Compound; Space group; System; Method; Result
Cr₂OSCl₂; #25; on the lattice of Cr2OSBr2; DFT-LDA; net magnetization 1.00 μ_B/atom
LiAg₂Al; #123; +1.5% biaxial strain in the (001) plane, other dimensions held; WC; "N(E) within ~0.2 eV of E_F 0.259 states/eV per atom; avg. Fermi velocity v_F 11.95 10⁵ m/s"
L10 NiCu; -; +1% uniaxial strain along [110]; MEAM (force field); average volume per atom 11.4 A^3/atom
Au₃Ag₂In₂Sn₃; #12; -; GGA-PBEsol; calculated electronic band gap 0.00 eV